Computed values

NaTaO2F2 (Pnc2, orthorhombic)
functional: r2SCAN
enthalpy of formation: -3.2 eV per atom

CsInSiS4 (I-4, tetragonal)
functional: r2SCAN+rVV10
enthalpy of formation: -1.0 eV per atom

half-Heusler TiIrSb
functional: r2SCAN
enthalpy of formation: -0.9 eV per atom

LiBaPb3 (I4mm)
functional: r2SCAN
enthalpy of formation: -0.5 eV per atom

AgGaBr4 (P-42c, tetragonal)
functional: HSE06+D3
enthalpy of formation: -0.8 eV per atom

Sr2Ge2TeO9 (I222, orthorhombic)
functional: PBEsol
enthalpy of formation: -2.0 eV per atom

Ti3Co5Ni15P6 (R3m, rhombohedral)
functional: r2SCAN
enthalpy of formation: -0.5 eV per atom

Rb2Cr3Se4 (Cm, monoclinic)
functional: r2SCAN+rVV10
enthalpy of formation: -0.9 eV per atom

MgCo6P4 (P-6m2)
functional: r2SCAN
enthalpy of formation: -0.5 eV per atom

ZrRhSi (Pnma, orthorhombic)
functional: r2SCAN
enthalpy of formation: -1.2 eV per atom

Dy2OS2 (Pnma, orthorhombic)
functional: r2SCAN
enthalpy of formation: -3.0 eV per atom

Pb2InSe2Br (P3m1, trigonal)
functional: r2SCAN+rVV10
enthalpy of formation: -0.7 eV per atom